First-principles data

1. MnAs2O6 (P-31m): r2SCAN+U ρ_calc 5.29 g/cc, energy relative to competing phases -57 meV per atom
2. CdAu2SiSe2S2 (C2): r2SCAN+rVV10 ρ_calc 6.83 g/cc, energy relative to competing phases 139 meV per atom, cohesive energy 3.51 eV atom⁻¹
3. Fe5Si3 (P63/mcm): DFT (r2SCAN) ρ_calc 6.61 g/cc, energy relative to competing phases 6 meV per atom, cohesive energy 4.91 eV atom⁻¹, density of states at the Fermi energy 0.55 per eV per atom; vs lab value: density = 6.474 g/cm³ (X-ray)
4. LaPd6Sn4 (P-6m2): DFT-PBEsol ρ_calc 9.92 g/cc, energy relative to competing phases 26 meV per atom, density of states at the Fermi energy 0.58 per eV per atom